Simulation summary

crystal  system  functional  remark  mixing energy relative to isostructural NbWSe4 and NbWTe4 sheets [meV/atom]
WNbTe3Se  freestanding sheet  r2SCAN  doubtful: it includes the strain energy of another functional's geometry  22.97
W2Nb2Te3Se5  freestanding sheet  r2SCAN  doubtful: it includes the strain energy of another functional's geometry  15.67